DFT results

An O atom (bonded to 4 In; 3.40 Å from the defect) at an O vacancy with one H 4.1 Å away (charge +1; as H on metal; the missing O was bonded to 4 In; the metals nearest to the vacant site are In at 2.2 Å, In at 2.3 Å, In at 2.5 Å, In at 2.7 Å and Zn at 2.9 Å) in indium zinc oxide (amorphous, 5 In per 1 Zn) was studied in LAK on r²SCAN geometries (remark: such values missed their lab check; a learned potential made the glass; the sign means little, as η is near 1), where its ¹⁷O NMR quadrupolar coupling parameter C_Q equals -2.79 MHz.
Cu solute substituting for Ta at the 71° mixed dislocation with Burgers vector 1/2⟨111⟩ in Ta [Im-3m, cubic] (1/2⟨111⟩(110) slip system, dislocation line along ⟨111⟩, one defect every 8.5 Å along the dislocation) was studied in r²SCAN on PBEsol geometries (remark: this method missed its lab check), where its dislocation binding energy E_b (E_b > 0 means attraction) equals 0.90 eV.
Within r²SCAN, N on O's site in MgO [Fm-3m] (net spin 1 μB at charge +4 and 0 μB at charge +3) (remark: it has rearranged away from the named sites; the spin is unsure; an unsure charge correction; one charge would lose its carrier to a band; such values missed their lab check) is found to have an effective vibrational quantum ħΩ at charge +4 along the generalized coordinate Q between charge states +4 and +3 of 65 meV, an E(q = +3, R_eq of q = +4) − E(q = +3, R_eq of q = +3) of 1.58 eV, a S (q = +3, from the q = +4 geometry) of 24, an effective vibrational quantum ħΩ at charge +3 along the generalized coordinate Q between charge states +4 and +3 of 61 meV and an emission FWHM at 0 K for electron capture in charge state +4 of 0.81 eV.
Within HSE06, a Te–vacancy defect pair (Te(As)–Vac(Al)) in zinc-blende AlAs [F-43m, cubic] (lowest-energy configuration for each charge state) (remark: not checked against measurements) is found to have a hydrostatic strain-induced shift in formation energy for charge state q = -2 at ΔV/V = -1.5%, with E_F at the valence band maximum of -28 meV, a hydrostatic strain-induced shift in formation energy for charge state q = -2 at ΔV/V = +1.5%, with E_F at the valence band maximum of 11 meV, a ΔE_f at -2% biaxial strain in the (001) plane, lowest-energy defect orientation, q = -2, E_F = E_VBM of -207 meV, a ΔE_f at +2% biaxial strain in the (001) plane, lowest-energy defect orientation, q = -2, E_F = E_VBM of -261 meV, a change in defect formation energy at -1% strain under uniaxial stress along [110] for charge state -2, most favorable orientation, Fermi level at the VBM of -139 meV and a change in defect formation energy at +1% strain under uniaxial stress along [110] for charge state -2, most favorable orientation, Fermi level at the VBM of -66 meV.
As_ad on free-standing ML 2H-WSe2 was studied in HSE06 (remark: the same atoms are lower as another defect; such sites, shapes and spins missed their lab check), where its M_tot (spin only, q = +1) equals 2 μB, its nearest-neighbor As–Se distance in charge state +1 equals 2.38 Å, its vertical distance of As above the outermost atomic plane, charge +1 equals 2.29 Å, its Q_B(As) at q = +1 equals 0.39 e, its M_tot (spin only, q = 0) equals 3 μB and its nearest-neighbor As–Se distance in charge state 0 equals 3.95 Å.
a threefold-coordinated N with a dangling bond (bonded to three Ga) near the HfO2/GaN(0001) interface (1.1 Å into the GaN from interface 2, the N face, (000-1), of GaN against HfO2, total charge 0, reaction: N• + H2 → N-H + H) was studied in r²SCAN (remark: one path at one site in one model; not checked against measurements), where its reaction energy from isolated reactants to isolated products equals 0.13 eV.
Within HSE06, interstitial H near the interface of SiO2 on the polar faces of 4H-SiC (3.1 Å into the amorphous SiO2 from interface 2, the C face, (000-1), of 4H-SiC against SiO2, bonded to 1 O at charge +1, bonded to 1 O at charge -1) (remark: one site in one model; its rebonding leaves an atom further out short of a bond; the H stays a proton, with its electrons on the stack's own atoms; this method missed its lab check) is found to have a vertical transition level for charge 0 to -1 above the VBM of 4H-SiC of 2.52 eV, an E(q = -1, geometry of q = 0) − E(q = -1, relaxed geometry) of 0.59 eV and a ΔQ (0/-1) of 1.6 amu^½ Å.
The adsorbed product of the step OH* + MeOH → OMe* + H2O on hydroxylated anatase TiO2(001) surface (4.7 terminal OH/nm²) (surface coverage 0.78 nm⁻²) was studied in r²SCAN on r²SCAN+rVV10 geometries (remark: the real surface's full reconstruction is left out; the product may have lower forms), where its E_vac(with adsorbate) − E_vac(without adsorbate) equals -0.13 eV.
An O vacancy (charge +2; 0.4 Å into the orthorhombic Hf0.5Zr0.5O2 from the interface; nearest its centre are O at 2.2 Å, O at 2.3 Å and O at 2.3 Å) in a stack of o-Hf0.5Zr0.5O2(100) on a-SiO2 was studied in PBEsol on HSE06 geometries (remark: atoms' shifts narrowly missed their lab check; one small model of the interface; the alloy is an ordered stand-in), where its defect-induced initial-state Si 2p CLS of a single atom at 2.6 Å from the centre of the defect equals 0.64 eV, its defect-induced initial-state O 1s CLS of a single atom at 2.7 Å from the centre of the defect equals 0.67 eV, its defect-induced initial-state O 1s CLS of a single atom at 2.9 Å from the centre of the defect equals 0.49 eV, its defect-induced initial-state O 1s CLS of a single atom at 3.1 Å from the centre of the defect equals 0.40 eV, its initial-state contribution to the defect-induced O 1s binding-energy shift ΔE_B of an individual atom 3.2 Å from the defect center (algebraically lower of 2 distinct shifts at that distance) equals 0.41 eV and its defect-induced initial-state O 1s binding-energy shift for one atom 3.2 Å from the defect center (higher-valued of 2 site types at that distance) equals 0.64 eV.
the reaction Ti(N(CH3)2)4* → Ti(CH3NCH2)(N(CH3)2)3* + H* on Si-terminated C54-TiSi2(111) precovered with 3.9 N(CH3)2 per nm² (1.82 nm² cell) was studied in optB88-vdW//rev-vdW-DF2 (remark: the same calculation in rev-vdW-DF2 missed its lab check on clean surfaces' barriers; the search may have missed a lower arrangement of the layer), where its activation energy from the adsorbed reactant equals 1.58 eV and its TS energy vs. gas-phase reactant equals 0.72 eV.
Within HSE06 on r²SCAN+rVV10 geometries, the P42/nmc tetragonal modification of ZrO2 (in-plane lattice fixed to the polar phase's (101) plane at -2% biaxial strain, most stable orientation of this phase) (remark: the same calculation in r2SCAN+rVV10 missed its lab check) is found to have a relative energy (polar Pca2_1 film = 0) of 28.0 meV per formula unit.
Within PBE0-D3(BJ) on r²SCAN+rVV10 geometries, the reaction Si-O + H2S → Si-SH + H-O of one molecule with one Si-O bond in low-k organosilicate glass (SiCOH) with a 1:1 CH3:Si ratio (Si22C22O33H66 supercell) (lowest among the bonds of this kind examined) (remark: barely checked against measurements; the glass is a bond-switching model; probably about 0.2 eV too low, to judge by coupled cluster on molecules) is found to have a relative TS energy ΔE_TS (w.r.t. the gas-phase reactant and guest-free glass) of 1.27 eV.